r2SCAN meta-GGA gives molybdenum disilicide (I4/mmm, no. 139) (C11b phase, sheared on the (110) plane in the [1-11] direction with the other stresses relaxed, hydrostatic pressure fixed at 8 GPa, stress and strain measured from the hydrostatically loaded state) a relative change in shear-plane spacing at 1.4% shear strain of 0.0 %, a relative change in shear-plane spacing at 3.5% shear strain of 0.1 %, a relative change in shear-plane spacing at 7% shear strain of 0.3 %, a relative change in shear-plane spacing at 10.5% shear strain of 0.8 %, a relative change in shear-plane spacing at 14% shear strain of 1.3 % and a relative change in shear-plane spacing at 17.5% shear strain of 2.0 %.

r2SCAN meta-GGA predicts that LN (R3c, no. 161) (LiNbO3 structure, (0001) biaxial tension, equal in-plane strains, zero out-of-plane normal stress) has a perpendicular strain ε⊥ at an in-plane biaxial strain of 0.8% of -0.4 %, a perpendicular strain ε⊥ at an in-plane biaxial strain of 2% of -1.0 % and a perpendicular strain ε⊥ at an in-plane biaxial strain of 4% of -1.9 %.

r2SCAN meta-GGA predicts that tantalum mononitride (P-6m2, no. 187) (WC structure, sheared on the (0001) plane in the [1-100] direction with 8 GPa superimposed hydrostatic pressure, other stresses relaxed, stress and strain measured from the pressurized state) has a relative change in shear-plane spacing at 17.5% shear strain of 1.3 %, a relative change in shear-plane spacing at 19.2% shear strain of 1.4 % and a relative change in shear-plane spacing at 21% shear strain of 1.6 %.

r2SCAN meta-GGA predicts that germanium (Fd-3m, no. 227) (pure shear stress on the (001) plane in the [110] direction) has a relative change in shear-plane spacing at 1.4% shear strain of 0.0 %, a relative change in shear-plane spacing at 3.5% shear strain of 0.1 %, a relative change in shear-plane spacing at 7% shear strain of 0.5 %, a relative change in shear-plane spacing at 10.5% shear strain of 1.0 %, a relative change in shear-plane spacing at 14% shear strain of 1.6 % and a relative change in shear-plane spacing at 17.5% shear strain of 2.4 %.

r2SCAN meta-GGA predicts that an ordered substitutional alloy with Bi occupying 1/16 of the Si sites in silicon (Fd-3m, no. 227) (neutral Si15Bi supercell, space group F-43m, (111)[11-2] shear, all other stress components relaxed) has a relative change in shear-plane spacing at 1.4% shear strain of 0.0 %, a relative change in shear-plane spacing at 3.5% shear strain of 0.1 %, a relative change in shear-plane spacing at 7% shear strain of 0.3 %, a relative change in shear-plane spacing at 10.5% shear strain of 0.6 %, a relative change in shear-plane spacing at 14% shear strain of 0.7 % and a relative change in shear-plane spacing at 17.5% shear strain of 0.8 %.

r2SCAN meta-GGA gives copper (Fm-3m, no. 225) (pure shear stress on the (110) plane in the [001] direction) a relative change in shear-plane spacing at 1.4% shear strain of 0.0 %, a relative change in shear-plane spacing at 3.5% shear strain of 0.0 %, a relative change in shear-plane spacing at 7% shear strain of -0.1 %, a relative change in shear-plane spacing at 10.5% shear strain of -0.2 %, a relative change in shear-plane spacing at 14% shear strain of -0.4 % and a relative change in shear-plane spacing at 17.5% shear strain of -0.7 %.

r2SCAN meta-GGA gives RuAl (Pm-3m) (in shear on (110) along [1-11], other stresses relaxed) (remark: past the first instability in r2SCAN) a relative change in shear-plane spacing at 21% shear strain of 2.9 %, a relative change in shear-plane spacing at 24.5% shear strain of 3.8 % and a relative change in shear-plane spacing at 28% shear strain of 4.7 %.

r2SCAN meta-GGA predicts that indium(III) phosphide (F-43m, no. 216) (sheared along [11-2] on the (111) plane with hydrostatic pressure held at 8 GPa, remaining stresses relaxed, stress and strain referenced to the hydrostatically compressed crystal) has a relative change in shear-plane spacing at 21% shear strain of -0.6 %, a relative change in shear-plane spacing at 24.5% shear strain of -0.9 %, a relative change in shear-plane spacing at 28% shear strain of -1.3 %, a relative change in shear-plane spacing at 31.5% shear strain of -1.8 % and a relative change in shear-plane spacing at 35% shear strain of -2.2 %.

r2SCAN meta-GGA gives Al (Fm-3m) (in shear on (111) along [-1-12], other stresses relaxed) (remark: past the first instability in r2SCAN) a relative change in shear-plane spacing at 17.5% shear strain of 3.5 %, a relative change in shear-plane spacing at 21% shear strain of 5.1 %, a relative change in shear-plane spacing at 22.6% shear strain of 5.8 %, a relative change in shear-plane spacing at 24.5% shear strain of 6.7 % and a relative change in shear-plane spacing at 28% shear strain of 8.4 %.

r2SCAN meta-GGA gives nickel monoaluminide (Pm-3m, no. 221) (pure shear stress on the (123) plane in the [-1-11] direction) a relative change in shear-plane spacing at 21% shear strain of 4.5 %, a relative change in shear-plane spacing at 24.5% shear strain of 5.1 %, a relative change in shear-plane spacing at 28% shear strain of 5.6 %, a relative change in shear-plane spacing at 29.8% shear strain of 5.8 %, a relative change in shear-plane spacing at 31.5% shear strain of 5.9 % and a relative change in shear-plane spacing at 35% shear strain of 6.1 %.

r2SCAN meta-GGA predicts that aluminum nitride (P63mc, no. 186) (WZ, (0001)[2-1-10] shear loading, other σij = 0) has a relative change in shear-plane spacing at 1.4% shear strain of 0.0 %, a relative change in shear-plane spacing at 3.5% shear strain of 0.1 %, a relative change in shear-plane spacing at 7% shear strain of 0.3 %, a relative change in shear-plane spacing at 10.5% shear strain of 0.6 %, a relative change in shear-plane spacing at 14% shear strain of 0.9 % and a relative change in shear-plane spacing at 17.5% shear strain of 1.3 %.

r2SCAN meta-GGA gives an ordered substitutional alloy with Sb occupying 1/4 of the As sites in gallium(III) arsenide (F-43m, no. 216) (neutral Ga4As3Sb supercell, space group P-43m, (111)[11-2] shear, all other stress components relaxed) a relative change in shear-plane spacing at 1.4% shear strain of 0.0 %, a relative change in shear-plane spacing at 3.5% shear strain of 0.0 %, a relative change in shear-plane spacing at 7% shear strain of 0.0 %, a relative change in shear-plane spacing at 10.5% shear strain of 0.1 %, a relative change in shear-plane spacing at 14% shear strain of 0.2 % and a relative change in shear-plane spacing at 17.5% shear strain of 0.2 %.

r2SCAN meta-GGA gives zirconium dioxide (P42/nmc, no. 137) (tetragonal structure, in shear on (010) along [100], other stresses relaxed) (remark: past the first instability in r2SCAN) a relative change in shear-plane spacing at 10.5% shear strain of 0.9 %, a relative change in shear-plane spacing at 14% shear strain of 1.8 %, a relative change in shear-plane spacing at 17.5% shear strain of 3.4 %, a relative change in shear-plane spacing at 19.5% shear strain of 4.6 %, a relative change in shear-plane spacing at 21% shear strain of 5.7 % and a relative change in shear-plane spacing at 21.9% shear strain of 6.4 %.

r2SCAN meta-GGA predicts that hafnia (P21/c, no. 14) (baddeleyite structure, a < b < c, β = 100°, (011)[-100] shear, all other stress components relaxed) has a relative change in shear-plane spacing at 17.5% shear strain of -1.5 %.

r2SCAN meta-GGA predicts that silicon carbide (F-43m, no. 216) (pure shear stress on the (111) plane in the [1-10] direction) has a relative change in shear-plane spacing at 1.4% shear strain of 0.0 %, a relative change in shear-plane spacing at 3.5% shear strain of 0.0 %, a relative change in shear-plane spacing at 7% shear strain of 0.1 %, a relative change in shear-plane spacing at 10.5% shear strain of 0.1 %, a relative change in shear-plane spacing at 14% shear strain of 0.2 % and a relative change in shear-plane spacing at 17.5% shear strain of 0.2 %.

r2SCAN meta-GGA predicts that Ir (Fm-3m) (in shear on (110) along [001], other stresses relaxed) (remark: past the first instability in r2SCAN) has a relative change in shear-plane spacing at 14% shear strain of 0.8 %, a relative change in shear-plane spacing at 17.5% shear strain of 1.3 %, a relative change in shear-plane spacing at 21% shear strain of 1.7 %, a relative change in shear-plane spacing at 24.5% shear strain of 1.9 %, a relative change in shear-plane spacing at 26.2% shear strain of 2.0 % and a relative change in shear-plane spacing at 28% shear strain of 1.8 %.

r2SCAN meta-GGA predicts that silicon dioxide (P3121, no. 152) (α-quartz phase, (0001) biaxial tension with equal in-plane strains, zero out-of-plane normal stress) (remark: past the first instability in r2SCAN) has a perpendicular strain ε⊥ at an in-plane biaxial strain of 34% of -38.7 %, a perpendicular strain ε⊥ at an in-plane biaxial strain of 36% of -39.4 %, a perpendicular strain ε⊥ at an in-plane biaxial strain of 38% of -40.4 % and a perpendicular strain ε⊥ at an in-plane biaxial strain of 39% of -40.7 %.

r2SCAN meta-GGA predicts that cobalt disilicide (Fm-3m, no. 225) (fluorite, sheared on the (001) plane in the [110] direction, all other stresses relaxed to zero) has a relative change in shear-plane spacing at 1.4% shear strain of 0.0 %, a relative change in shear-plane spacing at 3.5% shear strain of -0.1 %, a relative change in shear-plane spacing at 7% shear strain of -0.3 % and a relative change in shear-plane spacing at 10.5% shear strain of -0.8 %.

r2SCAN meta-GGA predicts that an ordered substitutional alloy with Al occupying 1/8 of the Ga sites in gallium(III) nitride (P63mc, no. 186) (wurtzite-type, uncharged Ga7AlN8 cell in space group P3m1, under pure shear stress along [-12-10] on (10-10), remaining stresses relaxed) has a relative change in shear-plane spacing at 21% shear strain of 2.5 %, a relative change in shear-plane spacing at 24.5% shear strain of 3.1 %, a relative change in shear-plane spacing at 28% shear strain of 3.6 % and a relative change in shear-plane spacing at 31.5% shear strain of 4.1 %.

r2SCAN meta-GGA gives Al2O3 (R-3c) (corundum-type structure, in biaxial tension in (0001), equal strains in the plane, free along its normal) (remark: past the first instability in r2SCAN) a perpendicular strain ε⊥ at an in-plane biaxial strain of 16% of -5.9 %, a perpendicular strain ε⊥ at an in-plane biaxial strain of 18% of -6.0 %, a perpendicular strain ε⊥ at an in-plane biaxial strain of 19.1% of -6.0 %, a perpendicular strain ε⊥ at an in-plane biaxial strain of 19.6% of -6.1 %, a perpendicular strain ε⊥ at an in-plane biaxial strain of 20% of -6.0 % and a perpendicular strain ε⊥ at an in-plane biaxial strain of 20.5% of -6.0 %.

r2SCAN meta-GGA predicts that ZnO (P63mc) (wurtzite structure, in shear on (0001) along [2-1-10], other stresses relaxed) has a relative change in shear-plane spacing at 1.4% shear strain of 0.0 %, a relative change in shear-plane spacing at 3.5% shear strain of 0.0 %, a relative change in shear-plane spacing at 7% shear strain of 0.1 %, a relative change in shear-plane spacing at 10.5% shear strain of 0.2 %, a relative change in shear-plane spacing at 14% shear strain of 0.4 % and a relative change in shear-plane spacing at 17.5% shear strain of 0.4 %.

r2SCAN meta-GGA gives gallium(III) oxide (C2/m, no. 12) (monoclinic β-gallia structure with a > c > b and β = 104°, sheared along [010] on (100), all other stresses zero) (remark: past the first instability in r2SCAN) a relative change in shear-plane spacing at 15.8% shear strain of 1.9 %.

GGA-PBEsol predicts that iron (Im-3m, no. 229) (pure shear stress on the (110) plane in the [1-10] direction) has a relative change in shear-plane spacing at 1.4% shear strain of 0.0 %, a relative change in shear-plane spacing at 3.5% shear strain of 0.1 %, a relative change in shear-plane spacing at 7% shear strain of 0.3 %, a relative change in shear-plane spacing at 10.5% shear strain of 0.7 %, a relative change in shear-plane spacing at 14% shear strain of 1.3 % and a relative change in shear-plane spacing at 17.5% shear strain of 2.0 %.

r2SCAN meta-GGA gives carbon (Fd-3m, no. 227) (stretched equally in all directions within (111), thickness unconstrained) a perpendicular strain ε⊥ at an in-plane biaxial strain of 24% of -1.5 % and a perpendicular strain ε⊥ at an in-plane biaxial strain of 26% of -1.6 %.

r2SCAN meta-GGA predicts that tungsten (Im-3m, no. 229) (stretched equally in all directions within (100), thickness unconstrained) has a perpendicular strain ε⊥ at an in-plane biaxial strain of 0.8% of -0.6 %, a perpendicular strain ε⊥ at an in-plane biaxial strain of 2% of -1.4 %, a perpendicular strain ε⊥ at an in-plane biaxial strain of 4% of -2.7 %, a perpendicular strain ε⊥ at an in-plane biaxial strain of 6% of -4.0 %, a perpendicular strain ε⊥ at an in-plane biaxial strain of 8% of -5.5 % and a perpendicular strain ε⊥ at an in-plane biaxial strain of 9% of -6.5 %.

r2SCAN meta-GGA predicts that elemental silver (Fm-3m, no. 225) (pure shear stress on the (111) plane in the [11-2] direction) has a relative change in shear-plane spacing at 1.4% shear strain of 0.0 %, a relative change in shear-plane spacing at 3.5% shear strain of 0.1 %, a relative change in shear-plane spacing at 7% shear strain of 0.2 %, a relative change in shear-plane spacing at 10.5% shear strain of 0.4 %, a relative change in shear-plane spacing at 12.2% shear strain of 0.5 % and a relative change in shear-plane spacing at 14% shear strain of 0.6 %.

r2SCAN meta-GGA gives platinum (Fm-3m, no. 225) (pure shear stress on the (001) plane in the [110] direction) (remark: a lower, probably false magnetic state was set aside; past the first instability in r2SCAN) a relative change in shear-plane spacing at 17.5% shear strain of 6.7 %.

r2SCAN meta-GGA gives ruthenium metal (P63/mmc, no. 194) (pure shear stress on the (10-10) plane in the [-12-10] direction) (remark: past the first instability in r2SCAN) a relative change in shear-plane spacing at 14% shear strain of 2.3 %, a relative change in shear-plane spacing at 17.5% shear strain of 3.6 %, a relative change in shear-plane spacing at 19.2% shear strain of 4.3 % and a relative change in shear-plane spacing at 21% shear strain of 5.2 %.

r2SCAN meta-GGA gives nickel monosilicide (Pnma, no. 62) (MnP-type, b < a < c, (101)[010] shear, all other stress components relaxed) a relative change in shear-plane spacing at 1.4% shear strain of 0.0 %, a relative change in shear-plane spacing at 3.5% shear strain of 0.2 %, a relative change in shear-plane spacing at 7% shear strain of 0.8 %, a relative change in shear-plane spacing at 8.8% shear strain of 1.1 %, a relative change in shear-plane spacing at 10.5% shear strain of 1.5 % and a relative change in shear-plane spacing at 11.4% shear strain of 1.8 %.

r2SCAN meta-GGA gives titanium mononitride (Fm-3m, no. 225) (stretched equally in all directions within (111), thickness unconstrained) (remark: past the first instability in r2SCAN) a perpendicular strain ε⊥ at an in-plane biaxial strain of 10% of -5.7 %, a perpendicular strain ε⊥ at an in-plane biaxial strain of 12% of -6.9 %, a perpendicular strain ε⊥ at an in-plane biaxial strain of 14% of -8.2 %, a perpendicular strain ε⊥ at an in-plane biaxial strain of 16% of -9.7 %, a perpendicular strain ε⊥ at an in-plane biaxial strain of 18% of -11.9 % and a perpendicular strain ε⊥ at an in-plane biaxial strain of 19% of -13.4 %.

r2SCAN meta-GGA gives rhodium metal (Fm-3m, no. 225) (pure shear stress on the (111) plane in the [1-10] direction) a relative change in shear-plane spacing at 1.4% shear strain of 0.0 %, a relative change in shear-plane spacing at 3.5% shear strain of 0.1 %, a relative change in shear-plane spacing at 7% shear strain of 0.4 %, a relative change in shear-plane spacing at 10.5% shear strain of 0.9 %, a relative change in shear-plane spacing at 12.2% shear strain of 1.2 % and a relative change in shear-plane spacing at 14% shear strain of 1.6 %.

r2SCAN meta-GGA predicts that lanthana (P-3m1, no. 164) (A-type structure, in shear on (10-11) along [-12-10], other stresses relaxed) (remark: the indices depend on the axes' setting, which may be turned 180° about c from the usual one) has a relative change in shear-plane spacing at 1.4% shear strain of 0.0 %, a relative change in shear-plane spacing at 3.5% shear strain of 0.0 %, a relative change in shear-plane spacing at 7% shear strain of 0.1 %, a relative change in shear-plane spacing at 10.5% shear strain of 0.2 %, a relative change in shear-plane spacing at 14% shear strain of 0.3 % and a relative change in shear-plane spacing at 17.5% shear strain of 0.5 %.